First-principles data

MgScPdCu [F-43m] was studied in r²SCAN, where its electrical resistivity at 300 K equals 11.9 μΩ-cm.
CdHfN2 [R-3m] (-1.6% biaxial strain in the (0001) plane) was studied in GGA-PBEsol, where its mean atomic volume equals 12.2 Å³ per atom.